Simulation summary

Task: estimate the r2SCAN+rVV10 result for BF3 adsorbed on Si(100)-(2×1), with one H on each dimer atom (coverage 0.85 per nm², intact).
Answer: net Bader charge on the adsorbate -0.05 e and vacuum level shift on adsorption 0.06 eV

Q: What does rev-vdW-DF2 give for CH2N adsorbed on the N-precovered Al-terminated θ-CuAl2(001) surface (8.2 N atoms/nm²) (simulation cell of 1.46 nm² in the surface plane) (remark: the surface itself rearranges; the layer rearranges into a higher form than its reference, and a lower one may exist; the search may have missed a lower arrangement of the layer; may include a further rebuilding of the surface)?
A: The net Bader charge on the adsorbate is -2.17 e, the work function change on adsorption is -0.15 eV and the highest harmonic wavenumber of the adsorbate is 2915 cm-1.